| crystal | symmetry | functional | remark | result |
|---|---|---|---|---|
| Y2FeGa | P4/mmm | r2SCAN | - | mean Bader charge (Y) 1.44 e; mean Bader charge (Fe) -1.40 e; mean Bader charge (Ga) -1.47 e |
| Mg8PtAg2 | C2/m | r2SCAN | metallic, and in good metals electrons carry most of the heat | bulk over shear modulus 2.08; longitudinal sound speed 4.36 km/s; transverse sound speed 2.36 km/s; mean sound speed 2.63 km/s; Debye temperature 291 K; minimum lattice thermal conductivity 0.70 W/(m K) |
| NdMnGeH | P4/nmm | r2SCAN | - | mean Bader charge (Nd) 1.64 e; mean Bader charge (Mn) 0.44 e; mean Bader charge (Ge) -1.39 e; mean Bader charge (H) -0.68 e |
| CaMnSe<sub>2</sub> | P-3m1 | HSE06 | - | calculated band gap 2.6 eV |
| LuCuGa<sub>2</sub> | Cmcm | r2SCAN | - | mean interband ε2 from 800 to 2500 nm 25 |
| Ba<sub>16</sub>Re<sub>6</sub>O<sub>37</sub> | C2/m | r2SCAN + spin-orbit coupling | - | valence spin splitting 0.00 meV; valence spin splitting coefficient α 0.00 eV Å; conduction spin splitting 0.00 meV; conduction spin splitting coefficient α 0.00 eV Å |
| Ba<sub>4</sub>Sb<sub>4</sub>Se<sub>11</sub> | Pnnm | r2SCAN+rVV10 shifted to the HSE06 gap | - | refractive index at long wavelengths 3.07; electronic permittivity 9.41; refractive index at 589 nm 3.83; birefringence at long wavelengths 0.253; birefringence at 589 nm 0.660; onset of direct absorption at 1 per μm 1.73 eV |
| Mg<sub>2</sub>Ag<sub>9</sub>Al<sub>4</sub> | P-3m1 | r2SCAN | - | electrons per atom (filled shells, Ag 4d) 9.8; band centre from the Fermi level (filled shells, Ag 4d) -5.46 eV; electrons per atom (filled shells, Al 3p) 2.9; band centre from the Fermi level (filled shells, Al 3p) -3.37 eV |
| ScW<sub>2</sub>Al<sub>4</sub> | I4/mmm | r2SCAN | - | formation energy -0.3 eV/atom |
| FrK<sub>2</sub>PtO<sub>2</sub> | Pnnm | r2SCAN | - | electron effective mass 6.70 m_e |
| Cs<sub>3</sub>K<sub>3</sub>MnCl<sub>8</sub> | R-3m | r2SCAN+U+rVV10 | - | mean Bader charge (Cs) 0.86 e; mean Bader charge (K) 0.86 e; mean Bader charge (Mn) 1.47 e; mean Bader charge (Cl) -0.83 e |
| Pd<sub>12</sub>PtZn<sub>3</sub> | P4/mmm | r2SCAN | - | colour CIELAB (L*) 84; colour CIELAB (a*) 4; colour CIELAB (b*) 2; colour CIELAB (C*) 5 |
| VSe<sub>2</sub> | C2/m | r2SCAN+rVV10 | - | wavelength (dip in reflectance) 450 nm; reflectance (dip in reflectance) 31 % |
| La<sub>2</sub>PdGa<sub>3</sub>Ge<sub>4</sub> | P-4m2 | r2SCAN | - | formation energy -0.5 eV/atom |
| C<sub>2</sub>H<sub>10</sub>N<sub>2</sub>O<sub>8</sub>P<sub>2</sub>Zn<sub>2</sub> | C2/c | HSE06 | - | calculated least direct gap 6.32 eV; calculated band gap with spin-orbit coupling 6.32 eV |
| La<sub>2</sub>YPt<sub>4</sub>Ga<sub>3</sub> | P-4m2 | r2SCAN | - | unscreened plasma energy of free electrons 3.86 eV; least unscreened plasma energy over polarisations 2.40 eV; lowest plasmon 13.12 eV; plasmonic quality −ε1/ε2 at 633 nm 0.12; sunlight absorbed by an opaque piece 44 %; daylight through a 10 nm film 34 % |